Computed values

compound & case & theory & remark & result \\
\hline
wurtzite gallium nitride & Mg substituting for Ga (Mg$_\text{Ga}$), charge 0, spin 1/2, about C1 symmetry, nucleus: Ga with 4 N at 1.91 to 1.96 Å, 3.8 Å from the atom with the most spin, mean of 2 alike & HSE06 & may not be the lowest state of this charge; the cell is far too small for this state; the isotropic part lacks core polarization & principal value of A(⁶⁹Ga) closest to zero -22.4 MHz; middle principal value of A(⁶⁹Ga) by magnitude -25.4 MHz; ⁶⁹Ga principal hyperfine coupling constant (largest in magnitude) -26.2 MHz \\
NO adsorbed on the Ru (10$\bar{1}$1) facet & - & r²SCAN+rVV10//rev-vdW-DF2 & the same calculation in rev-vdW-DF2 missed its lab check & adsorption energy, with more negative values meaning stronger binding -3.19 eV; energy of formation from NH$_{3}$(g), H$_{2}$O(g) and H$_{2}$(g) 1.27 eV \\
gaseous SiFI & name: fluoroiodosilylene & binary-encounter-Bethe (BEB) theory on Hartree-Fock orbitals with an ωB97M-V threshold & not checked against measurements & maximum of the total ionization cross section σ$_{ion}$(E) for electron collisions 9.08 Å²; E(σ$_{max}$) for electron-impact ionization 60 eV \\
Al$_{3}$Sc(111)/WC-type TaN(0001) CSL heterointerface (Ta-terminated TaN) with interstitial N & one solute atom per 0.87 nm², matched at 1:4 surface cells, rotated by 0°, TaN strained by -1.6% and -1.6% & r2SCAN & this method missed its lab check; an idealized interface, with no sites tried inside the TaN; the host has moments that may be an artifact; the conductor would break within itself first & change in ideal work of separation per segregant atom, Rice-Wang thermodynamic model, segregant on the TaN fracture surface (negative if embrittling) -1.77 eV; change in work of separation per unit area, solute on the TaN fracture surface -0.33 J/m2 \\
gas-phase atomization of PbH to Pb + H & - & r²SCAN-D4//ωB97X-D3(BJ) & not checked against measurements; an atom's spin-orbit lowering may be too small & bond dissociation energy D_0 1.95 eV \\
SnO2 (P42/mnm) with Ge on 6.25% of the Sn sites (1.7×10²¹ cm⁻³) & periodic array of neutral dopants, at the undoped r2SCAN lattice, no spin-orbit coupling & TASK on r²SCAN geometries & not checked against measurements & CB velocity ratio (doped/undoped, corrected for zone folding, at the E$_{F}$ expected for 1 e⁻ per dopant) 1; Bloch spectral weight of the unfolded CB where E$_{F}$ would lie if each dopant donated one electron 98 %; Ge-derived fraction of the conduction band (CB) at the nominal Fermi level for one electron per impurity 4.0 %; fraction of the conduction band on the replaced host atom prior to doping, at the filling level for one electron per dopant 3.3 % \\
the aqueous conversion of [BaCl(H2O)7]⁺ (distorted dodecahedral, singlet) to [BaCl(H2O)6]⁺ (pentagonal bipyramidal, singlet) & balanced by liquid water & r²SCAN-D4/SMD//B3LYP-D4 with no outer waters & not checked against measurements & standard Gibbs free energy change at 25 °C 4.5 kJ mol⁻¹ \\
sinoite (disilicon dinitride oxide) & As interstitial defect (As$_\text{i}$) & HSE06 & a lower state may be missing; the host's gap may be too narrow; this method missed its lab check & (0/-) defect level above the top of the valence band 3.97 eV; (0/-) defect level below the bottom of the conduction band 2.63 eV; (-/3-) defect level above the top of the valence band 4.83 eV; (-/3-) defect level below the bottom of the conduction band 1.76 eV \\
amorphous indium-gallium oxide (2:1 In:Ga) & In atom (bonded to 6 O at 2.16 to 2.31 Å), defect-free, quenched sample 1 & r2SCAN & such values missed their lab check, which had only other elements; a learned potential made the glass & ¹¹⁵In quadrupolar coupling constant C_Q -93 MHz; EFG tensor asymmetry 0.64 \\
α-cristobalite SiO2(101) with 4.9 single silanols per nm² & band of the bend of OH bonded to Hf and Si (mixed with the bend of OH bonded to Si; motion of the slab's own bonds; 2 modes per cell) at the reacting site after the step Hf-O-H* + SiH3(NiPr2) → Hf-O-SiH3* + HNiPr2 (earlier: HfCl4 binds at O-H and loses Cl as HCl, then H2O replaces the grafted group's Cl with OH, releasing HCl (three times)), 1.6 nm² cell & r²SCAN+rVV10 & not checked against measurements; the product may have lower forms & out-of-plane IR intensity per cell 8.9 km/mol \\
Mo(110) with 3.6 F per nm² on its terrace & etch step *MoOF2 + *F → MoOF3(g) (the Mo is an adatom, and takes F from the terrace), 1.12 nm² cell & r²SCAN+rVV10 & not checked against measurements & ΔE$_{r}$ to the lowest-energy adsorbed product found 0.22 eV \\
uncovered TiN(100) compared with amorphous SiO$_{2}$ having an OH density of 4.1 nm⁻² & initial uptake of RuO4 after the inhibitor pyrrole (100 Pa; a layer with a one-molecule gap in each cell wherever it stays), precursor at 10 Pa & transition-state theory on rev-vdW-DF2//r²SCAN+rVV10 (no better than guessing on published processes) & this method missed its lab check on sticking probabilities; first steps on ideal surfaces, not a film's selectivity; one patch of a glass that a learned potential made; the limits are for a further step that takes 1 s or no time; the slab has a lower form; this approach missed its lab check on selectivity; uptake on SiO2 is rough; uptake on TiN(100) may be too high & lower limit of the base-10 logarithm of the rate of uptake on TiN(100) relative to that on SiO$_{2}$ at 150 °C 12.2; lower limit of the base-10 logarithm of the rate of uptake on TiN(100) relative to that on SiO$_{2}$ at 250 °C 10.7; lower limit of the base-10 logarithm of the rate of uptake on TiN(100) relative to that on SiO$_{2}$ at 350 °C 9.6; log10 of the TiN(100)/SiO$_{2}$ uptake rate ratio, upper limit, at 150 °C 24.7; log10 of the TiN(100)/SiO$_{2}$ uptake rate ratio, upper limit, at 250 °C 23.1; log10 of the TiN(100)/SiO$_{2}$ uptake rate ratio, upper limit, at 350 °C 21.9 \\
TS of the ligand exchange SiCl(CH$_{3}$)$_{3}$(g) + Si$_{2}$H$_{6}$(g) → SiHCl(CH$_{3}$)$_{2}$(g) + CH$_{3}$SiH$_{2}$SiH$_{3}$(g) & singlet path & ωB97X-D3(BJ) & - & abs(ν$_{imag}$) 327 1/cm; interatomic distance of the additional Si···Si contact between the reactants 2.62 Å; Mayer bond order of the additional Si–Si bond between the two reactants 0.31; sum of Hirshfeld charges on the atoms of the first reactant 0.05 e \\
bare W(110) & surface W atom (bonded to H and 10 W, and to N and C of the adsorbate; 0.1 Å above the adsorbate-free surface's top heavy atom) beside reacted Mo(NMe2)4 (split into C8H22MoN4 (on W) and 2 × H (on W)), coverage 0.88 per nm² & RPBE ΔSCF on r²SCAN+rVV10 geometries & its lab check passed, but had no case like this; other products may be lower & W 4f7/2 XPS peak position on a Fermi-referenced binding-energy scale calibrated with one measured line 31.66 eV; W 4f7/2 binding energy shift relative to the substrate peak 0.27 eV \\
amorphous In-Ga oxide (In:Ga = 1:1) & O atom (bonded to 2 In and 1 Ga; 3.09 Å from the defect) at an O vacancy holding one H (charge -1; as H on metal; the missing O was bonded to 3 In and 1 Ga; nearest metals In at 2.0 Å, Ga at 2.1 Å, In at 2.2 Å, In at 2.4 Å and Ga at 3.2 Å) & r2SCAN & such values missed their lab check; a learned potential made the glass; it may ionize in a larger cell; metals trap two of the electrons, and in HSE06 such forms are almost never as stable as charge +1 & ¹⁷O QCC (C_Q) 5.55 MHz; EFG tensor asymmetry 0.29 \\
gaseous WO(NMe2)2 & name: bis(dimethylamido)oxotungsten & ωB97X-D3(BJ) & - & ZPVE 4.593 eV \\
gaseous BCl2(OSiMe3)⁺ & doublet, cation of: dichloro(trimethylsiloxy)borane & ωB97X-D3(BJ) & - & charge on the B atom from Hirshfeld population analysis (HPA) 0.25 e; lowest net atomic charge on Cl from Hirshfeld population analysis -0.02 e; most positive chlorine Hirshfeld atomic charge 0.00 e; Hirshfeld charge on the trimethylsiloxo ligand 0.77 e; net Hirshfeld spin population at the B site 0.00; unpaired spin population on each chlorine from Hirshfeld analysis 0.00 \\
Ruddlesden-Popper Sr$_{4}$Ti$_{3}$O$_{10}$ with 2 Sr replaced by La and 2 Ti replaced by Al per 2 formula units & lowest arrangement found, stress-free, space group C2, the ideal Ruddlesden-Popper cell's axes a ≤ b, single domain at 0 K and fixed strain & r²SCAN+rVV10 with PBEsol's Born charges and ε∞ & this method missed its lab check; functionals disagree on whether it's polar & isotropic average of the static dielectric tensor 41.4; static dielectric tensor component ε$_{aa}$ 50.2; static dielectric constant along b 50.2; static dielectric constant along c 23.8 \\
aqueous Si(OH)$_{3}$-F + H2O reaction (Si–F cleavage assisted by H$_{3}$PO$_{4}$) & 3 further explicit waters, etchant at 1 mol/L, associative path & r²SCAN-D4/SMD//B3LYP-D4 & this method missed its lab check; the change with temperature is unreliable & log10 of the pseudo-first-order Eyring rate constant per bond in s⁻¹ at 80 °C and 1 mol/L etchant 1.4; log10 of the pseudo-first-order Eyring rate constant per bond in s⁻¹ at 160 °C and 1 mol/L etchant 1.5 \\
anatase titanium dioxide & vanadium substituting for Ti & HSE06 & this method missed its lab check on levels & ZPL (h⁺ capture at q = 0) 2.09 eV; relaxation energy for hole capture in charge state 0 0.91 eV; average vibrational quantum for hole capture by a center of charge 0 88 meV; lower limit on the Huang–Rhys factor for hole capture by a center of charge 0 10.4; classical barrier ΔE$_{b}$ for non-radiative hole capture in the 0 charge state 0.38 eV; E$_{em}$ (radiative h⁺ capture, initial charge 0) 1.18 eV \\
fluorinated α-Al$_{2}$O$_{3}$ (0001) surface with an F coverage of 10.2 nm⁻² & ligand transfer F* + SiCl2(CH3)2 → Cl* + SiFCl(CH3)2, which hands Cl to a top Al atom (originally bonded to 2 O and 2 F), 1.37 nm² cell & transition-state theory on RPBE//r²SCAN+rVV10 & r2SCAN+rVV10 missed its lab check on barriers; the starting site has a lower form & log10 of the pseudo-first-order rate constant in s⁻¹ per free site, from the gas at 1 Torr and 150 °C -10.0; log10 of the pseudo-first-order rate constant in s⁻¹ per free site, from the gas at 1 Torr and 250 °C -8.0; log10 of the pseudo-first-order rate constant in s⁻¹ per free site, from the gas at 1 Torr and 350 °C -6.6 \\
thermal ALD of RuSi on Ru/Si-terminated CsCl-type RuSi(110) from [RuCl2(CO)3]2, then SiHCl3, then H2 & doses: 10 Pa for 2 s then 100 Pa for 10 s then 100 Pa for 10 s, with 5 s purges & a mean-field microkinetic model on optB88-vdW//rev-vdW-DF2 (worse than guessing on published processes) & this model missed its lab check; growth from the precursor alone may be false; the model has no sink for the precursor's carbon, so any that stays limits growth; some by-products' volatility is assumed; self-limited growth, off the film's composition; not yet steady & net growth per cycle (GPC) of Ru at 100 °C 0.52 atoms/nm²; net growth per cycle (GPC) of Si at 100 °C 0.013 atoms/nm² \\
oxygen-deficient Sr-doped rutile TiO$_{2}$ (1 Ti-site Sr and 1 O vacancy in 16 f.u.) & lowest arrangement found, stress-free, space group Cm, the ideal rutile cell's axes a ≤ b, single domain at 0 K and fixed strain & r²SCAN+rVV10 with PBEsol's Born charges and ε∞ & this method missed its lab check; the rutile cell is partly reconstructed; the rutile cell can't hold a distortion that may lower it; seems to include a switch that may be irreversible; the cell is polar, so this may be a frozen ferroelectric's response; undoped rutile TiO2 comes out much too soft & large-signal ε$_{r}$ (E ∥ c, ±1 MV/cm) 196; induced polarization at 1 MV/cm in the stiffer direction along the c axis 12.44 μC/cm²; energy storage density at 1 MV/cm in the stiffer direction along the c axis 5.68 J/cm³; field-induced polarization at 1 MV/cm along c (softer field polarity) 22.15 μC/cm²; stored energy density at 1 MV/cm along c (softer field polarity) 9.77 J/cm³ \\
CFBr⁻ + CF$_{2}$ channel of dissociative attachment to C$_{2}$F$_{3}$Br in the gas phase & parent molecule: bromotrifluoroethylene & CCSD(T)//ωB97X-D3(BJ) & not checked against measurements & thermochemical threshold at 0 K 2.24 eV \\